At the HSE level, an atomically thin sheet of InAuTe$_{2}$ shows an ionization potential (IP) of 6.2 eV. According to SOGGA, SrThCl6 in R-3 has an average electronic part of the relative permittivity of 2.971, a n$_{∞}$ (orientational average) of 1.724 and an optical anisotropy Δn (n$_{e}$ − n$_{o}$) of 0.011. According to r²SCAN, Ag substituting for Al in Pt2CuAl in P4/mmm (1 in 8) has a substitution energy E$_{sub}$ of 2.6 eV. At the PET-OMat-S (machine-learned potential) level, Si substituting for In in SnInBaH in P3m1 (1 in 9) shows a substitution energy E$_{sub}$ of 0.6 eV. According to MGGAC, Ag$_{3}$IrSc$_{4}$ in R$\bar{3}$m has a density of states within about 0.4 eV of the Fermi energy of 0.698 states/eV per atom. According to ωB97X, CuPN$_{2}$ in I$\bar{4}$2d has a calculated widest gap in the density of states around E$_{F}$ of 8.463 eV and a calculated occupied-unoccupied gap of 8.463 eV. At the HSE level, Au$_{2}$GdSi$_{2}$ in I4/mmm shows a density of states within about 0.2 eV of the Fermi energy of 0.200 states/eV per atom, an electron spin polarization in an energy window around E$_{F}$ of -0.87 % and a maximum local spin moment of 7.106 Bohr magnetons. According to r²SCAN, a neutral Bi-on-Ga antisite (5-fold site) in BiGa$_{3}$Pt$_{4}$Sr$_{2}$ in C222 (30-atom cell) has a density of states within about 0.4 eV of the Fermi energy of 0.411 states/eV per atom.